DFT results

InGaZnO<sub>4</sub> (amorphous), O atom (bonded to 1 Ga and 3 Zn; 2.94 Å from the defect) at an O vacancy (charge 0; the missing O was bonded to 3 In and 1 Zn; nearest metals Zn at 1.6 Å, In at 2.0 Å, In at 2.3 Å, In at 2.5 Å and Zn at 3.0 Å) | LAK on r²SCAN geometries (remark: such values missed their lab check; a learned potential made the glass) | quadrupole coupling C_Q of ¹⁷O 2.11 MHz
(101)-oriented α-cristobalite SiO<sub>2</sub> capped with 4.9 OCH<sub>3</sub> per nm² of surface, aniline adsorbed, slab cell with a surface area of 1.63 nm² | transition-state theory on optB88-vdW//r²SCAN+rVV10 (remark: not checked against measurements) | Arrhenius activation energy of molecular desorption (250 °C) 0.63 eV | log10 of the rate constant of molecular desorption in s⁻¹ (150 °C) 9.4 | log10 of the rate constant of molecular desorption in s⁻¹ (250 °C) 10.9 | log10 of the rate constant of molecular desorption in s⁻¹ (350 °C) 11.8 | log10 of the rate constant of molecular desorption in s⁻¹ (450 °C) 12.5